First-principles data

## amorphous SiO2 with 4.1 OH per nm², reaction O-H* + RuCpEt(CO)2 → O-Ru(C5H5)(CO)2* + C2H6 (RuCpEt(CO)2 = dicarbonyl(cyclopentadienyl)(ethyl)ruthenium) at a full inhibitor layer of (dimethylamino)trimethylsilane (bound by SiMe3(NMe2) + H* → SiC3H9* + C2H7N; 2.8 per nm²), less one molecule per cell,, 1.45 nm² cell, gas at 10 Pa
transition-state theory on ωB97M-V//r²SCAN+rVV10 results
remark: not checked against measurements; a spectator ligand has slipped on or left its metal; one patch of a glass that a learned potential made; the slab has a lower form; with estimated vibrations
log10 of the net rate per site in s⁻¹ at 150 °C, ignoring competing reactions: -27.0
log10 of the net rate per site in s⁻¹ at 250 °C, ignoring competing reactions: -22.0
log10 of the net rate per site in s⁻¹ at 350 °C, ignoring competing reactions: -18.7

## dissociative electron ionisation of isolated Ti(NH2)2 (products: Ti(NH2), NH2⁺, 2 e⁻)
ωB97M-V//ωB97X-D3(BJ) results
remark: not checked against measurements
thermodynamic threshold energy at 0 K: 15.14 eV

## Al (110)
r²SCAN+rVV10 results
work function Φ: 4.03 eV

## water-induced Si–Cl scission in SiCl2(OH)-Cl under aqueous conditions, 3 additional explicit water molecules, pure water, associative mechanism
DLPNO-CCSD(T)/CBS//B3LYP-D4 plus ωB97M-V/SMD solvation results
remark: this method missed its lab check; the change with temperature is unreliable
common logarithm of the transition-state theory (TST) rate per bond per second in pure water at 80 °C: 5.8
common logarithm of the transition-state theory (TST) rate per bond per second in pure water at 160 °C: 5.8

## bare TiN(100) slab, reaction RuO4 → RuO3* + O* at a full inhibitor layer of HCOOH (bound by HCOOH → CHO2* + ½ H2; 5.6 per nm²), surface cell area 1.78 nm²
r²SCAN+rVV10 results
remark: not checked against measurements; its electronic state is in doubt; the adsorbed precursor is ionized, so this holds only at about one per cell
E_a from the adsorbed state: 0.67 eV

## silicon impurity at the CSL Σ9 (221)[1-10] symmetric tilt boundary in fcc copper, site of lowest segregation energy, one solute atom per 0.77 nm²
r2SCAN results
shortest Si–Cu interatomic distance involving the solute: 2.33 Å
Bader charge of the Si solute: 0.13 e
silicon solute atomic volume from Voronoi analysis: 11.3 Å3

## reaction Ta((CH3)3CN)(N(CH3)2)2(NH2)* → Ta((CH3)3CN)(HN(CH3)2)(N(CH3)2)(NH)* on N-terminated ε-TaN(10-11)
RPBE//rev-vdW-DF2 results
remark: this method puts whole depositions too far uphill
ΔE_rxn (species adsorbed separately): -1.24 eV

## nitrogen-on-oxygen substitutional defect in amorphous indium-gallium-zinc oxide (In:Ga:Zn molar ratio of 10:1:1), replacing O that was bonded to In at 2.09, 2.15, 2.26 and 2.42 Å, Fermi energy at the conduction band edge, with respect to ½N2 and ½O2
HSE06 results
remark: a learned potential made the glass; not checked against measurements, and a related check on crystals missed; one site in one model
energy required to form the defect in charge state -1: 4.00 eV

## low-density amorphous InGaZnO4 (5.53 g/cm³), O atom (neighbours In at 2.06 Å (which has 5 O), In at 2.10 Å (5 O), In at 2.12 Å (5 O), Zn at 2.23 Å (5 O)), defect-free quenched configuration #4, spectral broadening 1 eV, measured ZnO peak used as the energy calibration standard
r²SCAN with a full core hole results
remark: not checked against measurements; a learned potential made the glass
σ_peak (O K-edge absorption, 1st of 4 peaks): 1.00 Mb
cross section at the 2nd of 4 maxima in the O K-edge NEXAFS: 0.82 Mb
photoabsorption cross-section σ at the 3rd of 4 O K-edge peaks: 0.65 Mb
photoabsorption cross-section σ at O K-edge peak 4 of 4: 0.46 Mb

## oxygen vacancy in amorphous In–Ga–Zn–O (In:Ga:Zn = 1:3:2), 168-atom model no. 3
r²SCAN + transition-state theory results
remark: a learned potential made the glass; not checked against measurements
log10 D (cm²/s) at 100 °C, q = +2: -20.1
log10 D (cm²/s) at 200 °C, q = +2: -16.2
log10 D (cm²/s) at 300 °C, q = +2: -13.8
log10 D (cm²/s) at 400 °C, q = +2: -12.1

## zinc-blende GaAs (space group F-43m), Sb on Ga's site, charge +1, 1 unpaired electron, no free-carrier scattering, 1e20 defects/cm³
r²SCAN + T-matrix and Boltzmann transport results
remark: this method missed its lab check on dopants that give free carriers; the defect's scattering is probably a little low; leaves out scattering by the defect's spin or reorientation
reduction in lattice thermal conductivity at room temperature: 54 %
increase in thermal resistivity at room temperature: 27 m K/kW

## anatase titania (space group I41/amd), Ag_Ti, chemical potentials referenced to the elemental phases
HSE06 results
remark: a hybrid suits this metal reservoir poorly; not checked against measurements
defect formation energy E^f for a mid-gap Fermi level: 12.40 eV
equilibrium charge state for a mid-gap Fermi level: -2 e
E_f(q = +3, E_F = E_VBM): 10.03 eV
E_f(q = +2, E_F = E_VBM): 10.03 eV
E_f(q = -1, E_F = E_VBM): 14.26 eV
E_f(q = -2, E_F = E_VBM): 16.09 eV

## Si(110) covered by 1 ML H (one per top Si atom), etch step (*Si)(*SiH)SiF2 + F(g) → (*SiH)SiF3 + *Si• (F• breaking the Si-Si back bond; once the site has reacted with 1 HF), 1.25 nm² supercell
HSE06-D3(BJ)//r²SCAN+rVV10 with a ωB97M-V cluster correction results
remark: not checked against measurements
energy of reaction, separated reactants to product: -4.51 eV

## bare Ir(111) surface, surface Ir atom (bonded to H and 9 Ir; level with the adsorbate-free surface's top heavy atom; one of 4 alike) beside reacted H2 (split into 2 × H (on Ir)), adsorbed at a surface density of 0.98 × 10¹⁴ per cm²
PBEsol ΔSCF on r²SCAN+rVV10 geometries results
remark: other products may be lower
Ir 4f7/2 binding energy (referenced to the Fermi level, calibrated to one measured line): 60.33 eV
Ir 4f7/2 binding energy shift relative to the substrate peak: -0.48 eV

## clean (110) surface of RuAl, Cl atom (bonded to Al and 2 Ru of the surface; one of 2 alike) of reacted InCl3 (split into ClIn (on Ru) and 2 × Cl (on Al and Ru)), adsorbed at a surface density of 1.00 × 10¹⁴ per cm²
r²SCAN+rVV10 results
remark: other products may be lower
length of the Cl-Al bond to the substrate: 2.46 Å
min. Cl-Ru bond length (to surface): 2.49 Å
d_max(Cl–Ru) to the surface: 2.51 Å
height h above the top non-H atom of the adsorbate-free slab: 2.0 Å

## clean C54-TiSi2(001) surface, reaction [C4H7O]* + Hf(NMe2)4 → NMe2* + [C4H7O]Hf(NMe2)3* (Hf(NMe2)4 = tetrakis(dimethylamido)hafnium) at a full inhibitor layer of butanal (bound by butanal → C4H7O* + H*; 3.8 per nm²), less one molecule per cell,, surface cell area 1.57 nm²
optB88-vdW//r²SCAN+rVV10 results
remark: not checked against measurements; the slab has a lower form
energy change of reaction from isolated reactants to adsorbed products: -0.51 eV

## bare Rh(111) surface, surface Rh atom (bonded to H and 9 Rh, and to C of the adsorbate; 0.1 Å above the adsorbate-free surface's top heavy atom) beside reacted ZnEt2 (split into C2H5Zn (on Rh) and C2H5 (on Rh)), adsorbed at a surface density of 1.01 × 10¹⁴ per cm²
r²SCAN+rVV10 results
remark: other products may be lower
Rh-H bond distance: 1.87 Å
min. Rh-Rh bond distance: 2.65 Å
max. Rh-Rh bond distance: 2.74 Å
Rh(surface)-C(adsorbate) bond distance: 2.35 Å

## amorphous In-Ga-Zn oxide (In:Ga:Zn = 4:1:1), In atom (with a share of the trapped electrons; neighbours O at 2.09, 2.18, 2.23 and 2.49 Å; nearest metal Zn at 3.06 Å; 1.69 Å from the defect) at an O vacancy (charge 0; the missing O was bonded to 3 In and 1 Zn; nearest metals In at 1.7 Å, In at 2.1 Å, Zn at 2.3 Å, In at 2.4 Å and Zn at 3.3 Å)
r2SCAN results
remark: such values missed their lab check, which had only other elements; a learned potential made the glass; it may ionize in a larger cell
¹¹⁵In quadrupolar coupling constant C_Q: 159 MHz
EFG asymmetry parameter η: 0.47

## a free-standing (0001) film of 2 cation layers cut from wurtzite (P63mc) GaN, 2×2 cell, with 1 × (N³⁻ added on the positive face and N³⁻ taken off on the negative face) per 35 Å² cell, faces named by its polarization as cut
r²SCAN+rVV10 results
remark: not checked against measurements; the film left that phase as it relaxed, and what it became depends on the search; the phase may yet survive in DFT
mean M–(μ_3-N) bond distance on the face with positive bound charge: 1.93 Å
mean Bader charge q_B of μ_3-N at the surface on the positive side of the polarization: -1.32 e
mean M–(μ_4-N) bond distance on the face with positive bound charge: 1.98 Å
mean Bader charge q_B of μ_4-N at the surface on the positive side of the polarization: -1.50 e

## amorphous In-Ga-Zn oxide (In:Ga:Zn = 2:1:1), O atom (bonded to 2 In and 1 Zn at 1.92 to 2.11 Å), defect-free, quenched sample 4
HSE06 on r²SCAN geometries results
remark: such values missed their lab check; a learned potential made the glass
¹⁷O quadrupole coupling C_Q (eQV_zz/h): 4.24 MHz

## periodic stack of TiO2 and HfO2 (001) layers sharing one rutile lattice, 1 and 1 cation planes in turn, stress-free, space group Cmm2, the ideal rutile cell's axes a ≤ b
r²SCAN+rVV10 results
remark: this method missed its lab check; the cell is polar, so this may be a frozen ferroelectric's response; undoped rutile TiO2 comes out much too soft
ω_soft (E ∥ a): 195 cm^-1
soft phonon frequency for polarization along b: 195 cm^-1
c-axis soft-mode frequency: 299 cm^-1
ratio of the soft-mode dielectric strength to the ionic permittivity along a: 0.39
proportion of the ionic dielectric response along b arising from the soft phonon: 0.39
relative weight of the soft mode in the phonon part of the permittivity (E ∥ c): 0.95

## gas-phase ion-pair formation e⁻ + Ir(MeCp)2 → Ir(MeCp)⁺ + MeCp⁻ + e⁻
B2GP-PLYP-D3(BJ)//ωB97X-D3(BJ) results
remark: not checked against measurements
thermodynamic threshold energy at 0 K: 9.45 eV

## gas-phase dissociative ionization e⁻ + InH3(NMe3) → InH2(NMe3)⁺ + H + 2 e⁻
PBE0-D3(BJ)//ωB97X-D3(BJ) results
remark: not checked against measurements
thermodynamic threshold energy at 0 K: 8.47 eV

## heavily arsenic-doped 4H-SiC (P6_3mc) with 1.56% carbon-site substitution (7.6×10²⁰ cm⁻³), dopants: neutral and periodic, site: hexagonal, neighbors: 4 Si, lattice: undoped r2SCAN, site symmetry: 3m, SOC: off
TASK on r²SCAN geometries results
remark: the same calculation in HSE06 missed its lab check; another form is close in energy, and other methods may prefer it
free-carrier optical mass for light polarised along c (rigid-band host, equal electron concentration): 0.497 mₑ
basal-plane (⊥ c) electron conductivity mass of the pristine host under equivalent rigid-band n-type doping: 0.373 mₑ